compound, symmetry, case, functional, result
Mg₅SrSi₂, Immm, -, DFT-r2SCAN, density 2.40 g/cm³; energy above competing phases 36 meV/atom; cohesive energy 2.68 eV/atom; states at Fermi level 0.27 per eV per atom
SrAl₄O₇ (strontium dialuminate), Pnma, temperature: 300, Boltzmann equation in the hybrid HSE06, "mean width of the phonons, as a share of their frequency, at 300 K by the Boltzmann equation in HSE06 2.25 %; share of the lattice thermal conductivity that is tunnelling between modes at 300 K by the Boltzmann equation in HSE06 22.91 %"